Simulation summary

With r2SCAN+rVV10, we obtain for a (10-11)-oriented surface of rhombohedral Rb4CaBr6 (rubidium calcium bromide) (#167) (Br termination above a half layer of Rb and Rb, from the bulk band edges) an electron affinity (EA) of 1.2 eV.

Calculations on a (1 0 0)-oriented surface of cubic barium zirconium oxide (#221) (ZrO2 termination above BaO, from the bulk band edges) with DFT-HSE06 yield an electron affinity (EA) of 1.5 eV.

Calculations on a (3 1 1)-oriented surface of cubic TiV2O4 (titanium vanadium oxide) (#227) (V termination above 4 O, from the bulk band edges) with r2SCAN+U yield an electron affinity (EA) of 2.3 eV.

With r2SCAN+rVV10, we obtain for a (1 1 -1)-oriented surface of monoclinic Na2CaP2S6·8H2O (#15) (S termination above NaPS, from the bulk band edges) an electron affinity (EA) of 2.4 eV.

Calculations on a (0001)-oriented surface of rhombohedral CaGa2As2O7 (#155) (a half layer of Ca termination above 3 O, from the bulk band edges) with DFT-r2SCAN yield an electron affinity (EA) of 0.5 eV.

With r2SCAN+rVV10, we obtain for the (105) surface of Ag3InAl2Se6 (I-4) (ending in Ag over AgSe, from the bulk band edges) an electron affinity (EA) of 4.6 eV.

Calculations on a (1 0 1)-oriented surface of tetragonal CaCrO4 (calcium chromate(VI)) (#141) (O termination above Cr, O and 2 O, from the bulk band edges) with DFT-HSE06 yield an electron affinity (EA) of 6.2 eV.

Calculations on a (0 0 1)-oriented surface of monoclinic Zn3Mo2O9 (zinc molybdenum oxide) (#11) (O termination above O and Mo, from the bulk band edges) with DFT-HSE06 yield an electron affinity (EA) of 4.5 eV.